Calculated properties

r2SCAN+rVV10 run on SrSb (P-62m) finished: N(E_F) = 0.028 per eV per atom
r2SCAN+U run on KCoPO4·H2O (Pc) finished: electron density-of-states effective mass = 38 m₀, N_c at 300 K = 5.9e+21 cm⁻³, energy distance to the next-lowest conduction band with the same spin orientation = 0.00 eV, effective mass of holes = 7.7 m₀, hole density-of-states effective mass = 7.1 m₀, 300 K effective density of valence-band states N_V = 4.7e+20 cm⁻³
r2SCAN+rVV10 run on InTl3Rb2Br6 (C2/m) finished: Bader volume averaged over Rb sites = 28.7 Å³, Bader volume averaged over Tl sites = 33.6 Å³, Bader volume averaged over In sites = 32.8 Å³, Bader volume averaged over Br sites = 42.3 Å³
r2SCAN+rVV10 shifted to the HSE06 gap run on ZrI2Cl (Amm2) finished: direct absorption edge (α = 10 μm⁻¹) = 1.16 eV, ideal solar conversion efficiency of a 0.5 micron thick PV cell without phonon-assisted absorption = 21.1 %